Calculated properties

HfNb$_2$Pd$_{15}$Si$_3$ (Cmmm) by HSE06 hybrid DFT (remark: doubtful: it includes the strain energy of another functional's geometry) => energy of formation -0.74 eV per atom
BaRu$_2$O$_8$ (C2/m), (1 1 0) surface plane, 9.4 Å film by MACE-MPA-0 (machine-learned potential) => surface energy 0.01 J/m²
KAgReCl$_6$ (P312) by MACE-MPA-0 (machine-learned potential) => volume 30.7 Å³ per atom
ScHfRhCo (F-43m), (1 1 0) surface plane, 4.5 Å film by r2SCAN meta-GGA => net moment 0.10 μB per atom
Co$_4$Al$_{13}$ (Pnnm), gallium atom occupying an aluminum lattice site (site 8 of 15), 1 in 78 by r2SCAN meta-GGA => lattice constant a 12.29 Å, lattice constant b 14.33 Å, lattice constant c 8.121 Å, mean distance from the doped site to its 11 nearest neighbours 2.630 Å, change in volume per atom -0.011 %
TiTa$_2$AlC$_2$ (P6$_3$/mmc) by DFT (PBEsol) => density of states within about 0.4 eV of the Fermi level 0.280 states/eV per atom
Ir$_4$Cu$_3$Ni (Fmm2) by PET-OMat-S (machine-learned potential) => energy of formation 0.07 eV per atom
Ba$_3$Pd$_2$Cd$_2$ (Immm) by DFT (PBEsol) (remark: doubtful: it relaxed to a cell whose proportions differ from the given one's by over 8%) => density of states within about 0.4 eV of the Fermi level 0.556 states/eV per atom
MnCr3Pt12 (Im-3m) by r2SCAN meta-GGA => net moment 0.82 μB per atom
Co$_2$Pt$_2$NiAl, thin (010)-oriented layer, about 7 Å thick (on the ordered crystal's own axes), with Ru for the outermost Al by DFT-LDA => net moment 0.78 μB per atom
TiIn, (001) film, about 10 Å thick ({10-10} on the underlying hexagonal axes), with Ga for the outermost In by HSE06 hybrid DFT (remark: doubtful) => work function 4.47 eV
MgZnSe2 (Pmc21), P substituting for Se (site 2 of 2), 1 in 16 by r2SCAN+D3(BJ) => substitution energy 2.65 eV
TaW$_4$ (I4/m), (1 0 0) surface plane, 14.2 Å film by r2SCAN meta-GGA => density of states within about 0.2 eV of the Fermi level 0.581 states/eV per atom
Sr4PbS5 (I4/mmm), (100) surface, 8.4 Å film by r2SCAN+rVV10 => ionization potential 4.46 eV
In$_4$GaAlP$_6$ (P3m1), arsenic atom occupying a phosphorus lattice site (site 4 of 6), 1 in 18 by r2SCAN meta-GGA (remark: doubtful) => calculated widest gap near the Fermi level 1.101 eV
LaTaO$_4$ (lanthanum orthotantalate) (I4$_1$/a), (1 0 1) surface plane, 4.9 Å film by r2SCAN meta-GGA => surface energy 0.95 J/m²
LiO$_3$ (lithium ozonide) (Imm2), (1 0 0) surface plane, 5.4 Å film by HSE06 hybrid DFT => electron affinity 4.78 eV
HfTiNi$_2$Ge$_2$ (Cm) by DFT (PBEsol) => volume 15.4 Å³ per atom
Co$_2$PtNi$_8$ (C2/m), (0 0 1) surface plane, 10.7 Å film by HISS (remark: doubtful: it includes the strain energy of another functional's geometry) => surface energy 1.37 J/m²
normal spinel magnesium aluminium oxide, palladium atom occupying an aluminum lattice site, 1 in 16 by r2SCAN+rVV10 (remark: doubtful) => calculated widest gap near the Fermi level 2.307 eV
Li$_2$UN$_2$ (P-3m1) by MS-PBEl => density of states within about 0.4 eV of the Fermi level 0.778 states/eV per atom, spin polarisation near the Fermi level 75.75 %, largest spin moment on one atom 1.896 μB
PdNi$_3$N (Cm), neutral nickel vacancy (site 2 of 4), 30-atom cell by r2SCAN meta-GGA => mean outward shift of the defect site's first shell of neighbours 0.121 Å, largest shift of a host atom 0.162 Å
ScHfNi, (001) film, about 8 Å thick (on the ordered crystal's own axes), with Si for the outermost Sc by DFT (PBEsol) => mean distance to the nearest neighbour 2.421 Å, height between the outermost atoms 5.455 Å, distance from a replaced site to the nearest atom of the rest of the film 2.315 Å
Ca$_5$Pd$_4$Ag (P4/mmm), (1 0 1) surface plane, 10.3 Å film by HSE06 hybrid DFT => calculated band gap 0.00 eV